formula  space group  case  theory  result  expt.
SrSc2TiO6  Imm2, orthorhombic  -  PBEsol  K0 132 GPa  -
rocksalt barium monoselenide  Fm-3m, cubic  +3.6% uniaxial strain along [111]  PBE0  calculated minimum direct energy gap 3.745 eV  unstrained BaSe (NaCl type, Fm-3m): smallest direct gap = 3.66 eV (single crystal, 2 K, direct gap at X point)
epsilon-indium(II) selenide  P-6m2, hexagonal  -  PET-OMat-S+D3(BJ) (machine-learned potential)  mean atomic volume 29 Å³/atom  -
HfSSe  -  freestanding sheet, +0.8% uniaxial strain along a shortest lattice vector  HSE06  ionization energy 6.3 eV  -